## ZrSnS2Se2 (space group P2/m, #10)
LDA results
remark: without LO-TO splitting
ω_max(Γ): 309 1/cm

## Pb5S4Se (space group C2/m), neutral S vacancy (site 2 of 2), 30-atom cell, from the pure elements
GGA-PBEsol results
defect formation enthalpy ΔHf: 2.14 eV

## TiCrCo4 (space group F-43m, #216)
GGA-PBE results
electronic density of states near the Fermi level (within about 0.4 eV): 1.489 states/eV per atom
spin polarization around the Fermi energy: -10.36 %
maximum spin magnetic moment on a single atom: 2.603 μB

## MgZnO2 (space group P3m1, #156), neutral O vacancy defect (next to 1 Mg and 3 Zn), 36-atom supercell, referenced to the pure elements
r2SCAN+D3(BJ) results
defect formation enthalpy ΔHf: 4.71 eV

## 1T-NiTe2 (space group P-3m1), (10-11) surface, 11.1 Å film
GGA-PBEsol results
surface energy σ: 0.48 J/m^2

## MnBiSbTe4 (space group R3m, #160)
HSE03 results
maximum spin magnetic moment on a single atom: 4.427 μB

## Co2NiCu2 (space group Immm, #71), (001) face, 6.2 Å thick layer
GGA-PBEsol results
theoretical energy band gap: 0.00 eV

## Cd2SSe (space group R3m), (11-20) surface, 4.2 Å film
GGA-PBE results
ionisation energy: 5.80 eV

## Cd3ZnSe4 (space group Cm, #8), (010) face, 10.5 Å thick layer
PBEsol+D3(BJ) results
theoretical minimum direct band gap: 1.672 eV

## hexagonal La2O2S, Cd substituting for La, 1-in-12 replacement
GGA-PBEsol results
remark: doubtful
⟨d⟩ from the doped site to its 4 NNs: 2.403 Å

## Ta5Nb (space group P2/m, #10), (100) face, 8.5 Å thick layer
GGA-PBEsol results
electronic density of states near the Fermi level (within about 0.2 eV): 1.271 states/eV per atom

## Ag2CuSn (space group Pmm2, #25)
LDA results
remark: doubtful: it includes the strain energy of another functional's geometry
formation energy from the elements: 0.04 eV/atom

## HfTaB4 (space group Immm, #71)
PET-OMat-S (machine-learned potential) results
polycrystalline transverse sound velocity: 4.416 km/s
Debye temperature from elastic wave velocities: 682.2 K

## NaLi3Ge8N12 (space group Cm)
GGA-PBEsol results
volume: 11.4 Å3/atom

## antifluorite K2Se (space group Fm-3m), (111) surface, 8.6 Å film
PBE+D3 results
theoretical energy band gap: 2.10 eV

## In4P3Sb (space group P-43m, #215), neutral H at an interstitial site, supercell of 32 atoms
GGA-PBEsol results
theoretical HOMO-LUMO gap: 0.000 eV

## InGaNAs (space group P3m1), (11-20) surface, 5.6 Å film
GGA-PBE results
⟨dNN⟩: 2.170 Å
film thickness t from the outermost nuclear positions: 4.791 Å
min. internuclear distance: 1.913 Å

## TeSe (space group C2, #5), (100) face, 11.1 Å thick layer
GGA-PBEsol results
⟨dNN⟩: 2.701 Å
film thickness t from the outermost nuclear positions: 9.079 Å
min. internuclear distance: 2.636 Å

## AlPb (space group P4/mmm, #123)
GGA-PBEsol results
remark: doubtful: the cell and its end members may not have kept one structure
mixing energy relative to Pb and Al in the Fm-3m structure: 265.9 meV per atom

## L12 Mg3Sn, (111) face, 12.8 Å thick layer
LDA results
remark: doubtful: it includes the strain energy of another functional's geometry
surface energy σ: 0.64 J/m^2

## ScGaN2 (space group P4/mmm, #123)
GGA-PBEsol results
remark: doubtful
electronic density of states near the Fermi level (within about 0.4 eV): 0.044 states/eV per atom

## Ge2SbGaTe4Se (space group P3m1, #156), Sn substituting for Sb, 1-in-4 replacement
MACE-MPA-0 (machine-learned potential) results
remark: doubtful: it includes the strain energy of another functional's geometry
ΔE_sub: -0.24 eV

## InAlPAs (space group R3m, #160), neutral interstitial As, (0001) biaxial strain ε = -1.5% (indexed on the ordered crystal's axes), 28 atoms per cell
vdW-DF-cx results
remark: doubtful: the moment doesn't fit the electron count, so bands are partly filled on this k-mesh
net magnetic moment of the simulation cell (spin only): 0.716 μB
maximum spin magnetic moment on a single atom: 0.225 μB

## InN, (11-20)-cut slab, film thickness ~7 Å
GGA-PBEsol results
electron affinity (EA): 4.89 eV